crystal	symmetry	case	theory	remark	result
Mo3W3Si2	R32	-1% biaxial strain in the (0001) plane	HSE06	doubtful	mean density of states in a window of roughly ±0.2 eV centred on EF 0.318 states/eV per atom
NiCu	Pm-3m	-	r2SCAN	-	mean density of states in a window of roughly ±0.2 eV centred on EF 1.421 states/eV per atom; Fermi velocity averaged over the Fermi surface 1.986 10⁵ m/s; spin polarization near the Fermi level -68.79 %; maximum spin magnetic moment on a single atom 0.228 μ_B
Ga2ZnCuRh4	P4/mmm	-	BLYP	-	mean density of states in a window of roughly ±0.2 eV centred on EF 0.586 states/eV per atom
Ag3Ni4Co	Cmm2	in the unit cell of CoNi4Cu3	r2SCAN	-	mean density of states in a window of roughly ±0.2 eV centred on EF 0.908 states/eV per atom; spin polarization near the Fermi level -69.25 %; maximum spin magnetic moment on a single atom 1.857 μ_B